{"compound": "YPdGe2", "space_group": "Immm, No. 71", "method": "DFT (r2SCAN)", "net magnetic moment μ [Bohr magnetons per atom]": 0.0}
{"compound": "AgRhS2", "space_group": "C2/m, No. 12", "method": "DFT (r2SCAN)", "net magnetic moment μ [Bohr magnetons per atom]": 0.0}
{"compound": "GaSi3P", "space_group": "Cc, No. 9", "method": "DFT (r2SCAN)", "net magnetic moment μ [Bohr magnetons per atom]": 0.0}
{"compound": "Tl5BiGe2I12", "space_group": "R3", "method": "optB86b-vdW", "net magnetic moment μ [Bohr magnetons per atom]": 0.0}
{"compound": "Re2H", "space_group": "P-3m1", "method": "DFT (r2SCAN)", "net magnetic moment μ [Bohr magnetons per atom]": 0.0}
{"compound": "Lu2ZrH2O4", "space_group": "I4/mmm", "method": "DFT (r2SCAN)", "net magnetic moment μ [Bohr magnetons per atom]": 0.0}
{"compound": "CsBi3S5", "space_group": "Pnma", "method": "r2SCAN+rVV10", "net magnetic moment μ [Bohr magnetons per atom]": 0.0}
{"compound": "BiSbO2I2", "space_group": "Cm, No. 8", "method": "r2SCAN+rVV10", "net magnetic moment μ [Bohr magnetons per atom]": 0.0}
{"compound": "NbPdGe", "space_group": "Pnma, No. 62", "method": "DFT (r2SCAN)", "net magnetic moment μ [Bohr magnetons per atom]": 0.0}
{"compound": "Bi(CO3)(OH)", "space_group": "Pna21, No. 33", "method": "DFT (r2SCAN)", "net magnetic moment μ [Bohr magnetons per atom]": 0.0}
{"compound": "RbNaP2O6", "space_group": "P1", "method": "r2SCAN+rVV10", "net magnetic moment μ [Bohr magnetons per atom]": 0.0}
{"compound": "TiCo2P6", "space_group": "P21/c", "method": "DFT (PBEsol)", "net magnetic moment μ [Bohr magnetons per atom]": 0.0}
{"compound": "TbB3O6", "space_group": "C2/c", "method": "r2SCAN+rVV10", "remark": "4f moments left out", "net magnetic moment μ [Bohr magnetons per atom]": 0.0}
{"compound": "WC-type ZrSe", "space_group": "P-6m2", "method": "r2SCAN+rVV10", "net magnetic moment μ [Bohr magnetons per atom]": 0.0}
{"compound": "LiNiAlSi", "space_group": "F-43m", "method": "DFT (r2SCAN)", "net magnetic moment μ [Bohr magnetons per atom]": 0.0}
{"compound": "NaAcGeSe4", "space_group": "P21, No. 4", "method": "DFT (r2SCAN)", "net magnetic moment μ [Bohr magnetons per atom]": 0.0}
{"compound": "KNO2F(NO3)", "space_group": "Amm2", "method": "DFT (r2SCAN)", "net magnetic moment μ [Bohr magnetons per atom]": 0.0}
{"compound": "LuZn2", "space_group": "Imma", "method": "DFT (r2SCAN)", "net magnetic moment μ [Bohr magnetons per atom]": 0.0}
{"compound": "SrGeS2", "space_group": "P21/c, No. 14", "method": "r2SCAN+rVV10", "net magnetic moment μ [Bohr magnetons per atom]": 0.0}
{"compound": "LuHf2Ru3Si3", "space_group": "Ima2, No. 46", "method": "r2SCAN+rVV10", "net magnetic moment μ [Bohr magnetons per atom]": 0.0}
{"compound": "CaPd2H2", "space_group": "Imm2, No. 44", "method": "DFT (r2SCAN)", "net magnetic moment μ [Bohr magnetons per atom]": 0.0}
{"compound": "KAgCrO4", "space_group": "Cmcm", "method": "r2SCAN+rVV10", "net magnetic moment μ [Bohr magnetons per atom]": 0.0}
{"compound": "Rb2Ge2O5", "space_group": "R32", "method": "DFT (r2SCAN)", "net magnetic moment μ [Bohr magnetons per atom]": 0.0}
{"compound": "BeAuAlO3", "space_group": "R3m, No. 160", "method": "DFT (r2SCAN)", "net magnetic moment μ [Bohr magnetons per atom]": 0.0}
{"compound": "Y2AlH2", "space_group": "I4/mmm, No. 139", "method": "DFT (r2SCAN)", "net magnetic moment μ [Bohr magnetons per atom]": 0.0}
{"compound": "BaTl3", "space_group": "Cmcm, No. 63", "method": "DFT (r2SCAN)", "net magnetic moment μ [Bohr magnetons per atom]": 0.0}
{"compound": "Cs3Tl(TeO3)2", "space_group": "P-3, No. 147", "method": "hybrid DFT (HSE06)", "net magnetic moment μ [Bohr magnetons per atom]": 0.0}
{"compound": "MoTc4", "space_group": "P-3m1", "method": "r2SCAN+rVV10", "net magnetic moment μ [Bohr magnetons per atom]": 0.0}
{"compound": "MgSn2Br4Cl2", "space_group": "C2/m, No. 12", "method": "r2SCAN+rVV10", "net magnetic moment μ [Bohr magnetons per atom]": 0.0}
{"compound": "NbO2F", "space_group": "P3m1, No. 156", "method": "DFT (r2SCAN)", "net magnetic moment μ [Bohr magnetons per atom]": 0.0}
{"compound": "KAuTe", "space_group": "P63/mmc, No. 194", "method": "DFT (r2SCAN)", "net magnetic moment μ [Bohr magnetons per atom]": 0.0}
{"compound": "Cs2NaI", "space_group": "R-3m, No. 166", "method": "DFT (r2SCAN)", "net magnetic moment μ [Bohr magnetons per atom]": 0.0}